Computed values

Crystal, Space group, System, Method, Remark, Relative total energy (P4/mmm phase taken as zero) [meV/atom]
TaRh, P2/m, -, DFT (LDA), doubtful: it includes the strain energy of another functional's geometry, 23.98
MgZnO2, P3m1, -, r²SCAN0, doubtful: it includes the strain energy of another functional's geometry, 12.99
Mg3BN3, P4/mmm, starting symmetry: Pmmm, DFT-PBEsol, -, 0.00
PdAu2In, F-43m, -, PET-OMAD-S (machine-learned potential), -, 30.77
Nb3In, Cmcm, -, PET-OMat-S (machine-learned potential), -, 10.53
ordered SrSe0.5Te0.5, R3m, -, DFT (LDA), -, 43.56
ordered Sr0.5Ca0.5Te, R-3m, -, DFT-PBEsol, -, -15.02
Nb3Ru, Pm-3n, -, PET-OMAD-S (machine-learned potential), -, -3.89
Mo2RuNi, Pmmm, -, DFT (LDA), doubtful: it includes the strain energy of another functional's geometry, 48.40
Ta3In, Pm-3n, -, DFT-HSE06, doubtful: it includes the strain energy of another functional's geometry, 103.5
TiGa, Cmcm, -, MS-PBEl, doubtful: it includes the strain energy of another functional's geometry, 39.69
Ni2CuAl, Fm-3m, -, DFT (LDA), doubtful: it includes the strain energy of another functional's geometry, 32.72
Pt2CuAl, Fm-3m, -, EAM (force field), -, 94.38
ScHfN2, R-3m, -, RPA@r²SCAN, -, 6.92
Sr2SSe, R-3m, -, DFT-PBEsol, -, -8.73
TiAl, Pnma, -, r²SCAN+rVV10, doubtful: it includes the strain energy of another functional's geometry, 24.58
TaAu3, P-6m2, -, DFT (LDA), doubtful: it includes the strain energy of another functional's geometry, 71.40